Calculations on a-Ge13Sb35Se16S36 (at.%) with r2SCAN+rVV10 (remark: a learned potential made the glass) yield a ρ of 4.410 g/cm³, an E-modulus of 22.2 GPa, an average atomic coordination of 2.65, an average nearest-neighbor bond length of 2.516 Å and a formation energy of -0.161 eV/atom.

Calculations on a-(In2O3)0.274(SnO2)0.484(SiO2)0.242 with r2SCAN+rVV10 (remark: a learned potential made the glass) yield a ρ of 5.917 g/cm³, an E-modulus of 108 GPa, an avg. CN of cations of 5.46, an average nearest-neighbor bond length of 2.046 Å and a formation energy of -1.99 eV/atom.

With r2SCAN, we obtain for Fe52Co18B22P8 metallic glass (at.%) (remark: a learned potential made the glass) a ρ of 7.246 g/cm³, an average atomic coordination of 11.9, an average nearest-neighbor bond length of 2.432 Å and a formation energy of -0.0650 eV/atom.

With r2SCAN+rVV10, we obtain for a-(ZrO2)0.81(Ta2O5)0.19 (remark: a learned potential made the glass) a ρ of 6.499 g/cm³, an E-modulus of 134 GPa, an avg. CN of cations of 6.37, an average nearest-neighbor bond length of 2.093 Å and a formation energy of -3.44 eV/atom.

With r2SCAN+rVV10, we obtain for a-Al0.56Ba0.44O0.88N0.26 (remark: a learned potential made the glass) a ρ of 4.443 g/cm³, an E-modulus of 74.1 GPa, an avg. CN of cations of 5.19, an average nearest-neighbor bond length of 2.377 Å and a formation energy of -2.69 eV/atom.

Calculations on a-Ag10As22Se68 (at.%) with r2SCAN+rVV10 (remark: a learned potential made the glass) yield a ρ of 4.862 g/cm³, an E-modulus of 18.3 GPa, an average atomic coordination of 2.74, an average nearest-neighbor bond length of 2.498 Å and a formation energy of 0.00883 eV/atom.

With r2SCAN+rVV10, we obtain for a-Ge6Sb16Te78 (at.%) (remark: a learned potential made the glass) a ρ of 5.750 g/cm³, an E-modulus of 20.1 GPa, an average atomic coordination of 2.48, an average nearest-neighbor bond length of 2.832 Å and a formation energy of 0.0615 eV/atom.

Calculations on a-Sb54Se46 (at.%) with r2SCAN+rVV10 (remark: a learned potential made the glass) yield a ρ of 5.579 g/cm³, an E-modulus of 25.1 GPa, an average atomic coordination of 2.78, an average nearest-neighbor bond length of 2.735 Å and a formation energy of -0.102 eV/atom.

Calculations on amorphous Ge25Ga18As14Se43 with r2SCAN+rVV10 (remark: a learned potential made the glass) yield a ρ of 4.859 g/cm³, an E-modulus of 38.2 GPa, an average atomic coordination of 3.18, an average nearest-neighbor bond length of 2.467 Å and a formation energy of -0.264 eV/atom.

Calculations on a-Al0.61Si0.39O1.32N0.25 with r2SCAN+rVV10 (remark: a learned potential made the glass) yield a ρ of 2.922 g/cm³, an E-modulus of 135 GPa, an avg. CN of cations of 4.24, an average nearest-neighbor bond length of 1.761 Å and a formation energy of -2.75 eV/atom.

Calculations on a-In18Ge5Te54Se23 (at.%) with r2SCAN+rVV10 (remark: a learned potential made the glass) yield a ρ of 5.577 g/cm³, an E-modulus of 21.6 GPa, an average atomic coordination of 2.92, an average nearest-neighbor bond length of 2.753 Å and a formation energy of -0.174 eV/atom.

With r2SCAN+rVV10, we obtain for amorphous Zr65Si21Mg14 oxide (remark: a learned potential made the glass) a ρ of 4.603 g/cm³, an E-modulus of 122 GPa, an avg. CN of cations of 5.67, an average nearest-neighbor bond length of 2.039 Å and a formation energy of -3.42 eV/atom.

With r2SCAN+rVV10, we obtain for a-(Al2O3)0.653(ZnO)0.347 (remark: a learned potential made the glass) a ρ of 3.565 g/cm³, an E-modulus of 141 GPa, an avg. CN of cations of 4.44, an average nearest-neighbor bond length of 1.842 Å and a formation energy of -2.92 eV/atom.

Calculations on a-Ga8As40Se52 (at.%) with r2SCAN+rVV10 (remark: a learned potential made the glass) yield a ρ of 4.471 g/cm³, an E-modulus of 17.5 GPa, an average atomic coordination of 2.64, an average nearest-neighbor bond length of 2.434 Å and a formation energy of -0.120 eV/atom.

Calculations on amorphous Fe56Nb16Si16P12 with r2SCAN (remark: a learned potential made the glass) yield a ρ of 7.017 g/cm³, an average atomic coordination of 11.9, an average nearest-neighbor bond length of 2.622 Å and a formation energy of -0.197 eV/atom.

With r2SCAN+rVV10, we obtain for a-(HfO2)0.621(Y2O3)0.214(Ta2O5)0.166 (remark: a learned potential made the glass) a ρ of 8.012 g/cm³, an E-modulus of 125 GPa, an avg. CN of cations of 6.46, an average nearest-neighbor bond length of 2.152 Å and a formation energy of -3.61 eV/atom.

With r2SCAN+rVV10, we obtain for a-(Ga2O3)0.222(In2O3)0.167(SnO2)0.333(ZnO)0.278 (remark: a learned potential made the glass) a ρ of 6.123 g/cm³, an E-modulus of 117 GPa, an avg. CN of cations of 5.10, an average nearest-neighbor bond length of 2.029 Å and a formation energy of -1.82 eV/atom.

Calculations on amorphous Al67Hf27Y6 oxide with r2SCAN+rVV10 (remark: a learned potential made the glass) yield a ρ of 5.456 g/cm³, an E-modulus of 149 GPa, an avg. CN of cations of 5.23, an average nearest-neighbor bond length of 1.949 Å and a formation energy of -3.41 eV/atom.

Calculations on a-Al2O3–La2O3 (80 mol% Al2O3, 20 mol% La2O3) with r2SCAN+rVV10 (remark: a learned potential made the glass) yield a ρ of 3.946 g/cm³, an E-modulus of 118 GPa, an avg. CN of cations of 5.00, an average nearest-neighbor bond length of 2.011 Å and a formation energy of -3.34 eV/atom.

With r2SCAN+rVV10, we obtain for amorphous Zr66Ti19Hf15 oxide (remark: a learned potential made the glass) a ρ of 5.901 g/cm³, an E-modulus of 147 GPa, an avg. CN of cations of 6.46, an average nearest-neighbor bond length of 2.102 Å and a formation energy of -3.61 eV/atom.

Calculations on a-HfO2–TiO2 (51 mol% HfO2, 49 mol% TiO2) with r2SCAN+rVV10 (remark: a learned potential made the glass) yield a ρ of 6.911 g/cm³, an E-modulus of 122 GPa, an avg. CN of cations of 6.08, an average nearest-neighbor bond length of 2.031 Å and a formation energy of -3.51 eV/atom.

With r2SCAN+rVV10, we obtain for a-Ge42Te29Se29 (at.%) (remark: a learned potential made the glass) a ρ of 4.992 g/cm³, an E-modulus of 23.4 GPa, an average atomic coordination of 2.84, an average nearest-neighbor bond length of 2.564 Å and a formation energy of -0.0543 eV/atom.

Calculations on a-As7Te38S55 (at.%) with r2SCAN+rVV10 (remark: a learned potential made the glass) yield a ρ of 3.951 g/cm³, an E-modulus of 15.0 GPa, an average atomic coordination of 2.15, an average nearest-neighbor bond length of 2.420 Å and a formation energy of 0.108 eV/atom.

Calculations on a-(ZrO2)0.355(TiO2)0.323(HfO2)0.247(Al2O3)0.075 with r2SCAN+rVV10 (remark: a learned potential made the glass) yield a ρ of 5.704 g/cm³, an E-modulus of 135 GPa, an avg. CN of cations of 5.97, an average nearest-neighbor bond length of 2.035 Å and a formation energy of -3.51 eV/atom.